DFT results

Within r2SCAN+rVV10, Sb2XeF14 (space group P-1) is found to have a VB1–VB2 splitting of 0.00 eV. Ba₂CaPtO₆ (space group Fm3̄m) was studied in r2SCAN, where its μ0M equals 0.16 T and its spin polarization at the Fermi level equals -100 %.